## InTaF8 (space group C2)
r2SCAN+rVV10 results
volumetric mass density: 5.20 g/cm^3
decomposition energy (negative if stable): 48 meV per atom
cohesive energy: 4.99 eV per atom

## W7Ge3 (space group P21/m)
r2SCAN results
volumetric mass density: 13.87 g/cm^3
decomposition energy (negative if stable): 92 meV per atom
cohesive energy: 6.65 eV per atom
DOS at the Fermi level: 0.33 per eV per atom

## tetragonal As2MgMn2O2Sr2 (space group I4/mmm)
r2SCAN results
volumetric mass density: 5.12 g/cm^3
decomposition energy (negative if stable): -6 meV per atom
cohesive energy: 4.42 eV per atom

## orthorhombic CoO2Sr (space group Pmn21)
r2SCAN results
volumetric mass density: 5.30 g/cm^3
cohesive energy: 5.07 eV per atom

## triclinic F13H4Mo2N (space group P1)
r2SCAN+rVV10 results
volumetric mass density: 3.35 g/cm^3
decomposition energy (negative if stable): 17 meV per atom
cohesive energy: 4.06 eV per atom

## hexagonal Hf6Mn11Nb2 (space group P-6m2)
PBEsol results
volumetric mass density: 11.50 g/cm^3
decomposition energy (negative if stable): 14 meV per atom
DOS at the Fermi level: 1.13 per eV per atom

## triclinic copper metavanadate (space group P-1)
r2SCAN+U results
volumetric mass density: 3.96 g/cm^3
decomposition energy (negative if stable): -3 meV per atom

## monoclinic BaMnO5Ta (space group C2/m)
r2SCAN+U results
volumetric mass density: 7.34 g/cm^3
decomposition energy (negative if stable): 101 meV per atom

## trigonal C2F2Ge5 (space group P-3m1)
r2SCAN+rVV10 results
volumetric mass density: 5.21 g/cm^3
decomposition energy (negative if stable): 482 meV per atom
cohesive energy: 4.43 eV per atom
DOS at the Fermi level: 0.15 per eV per atom

## MnV2N3 (space group Amm2)
PBEsol results
volumetric mass density: 6.60 g/cm^3
decomposition energy (negative if stable): 64 meV per atom
DOS at the Fermi level: 0.02 per eV per atom

## cubic Mg3Pd2Ti (space group Fd-3m)
r2SCAN results
volumetric mass density: 5.11 g/cm^3
decomposition energy (negative if stable): 14 meV per atom
DOS at the Fermi level: 0.54 per eV per atom

## Ba2O(O2) (space group P4/nmm)
r2SCAN results
volumetric mass density: 5.74 g/cm^3
decomposition energy (negative if stable): 20 meV per atom
cohesive energy: 4.86 eV per atom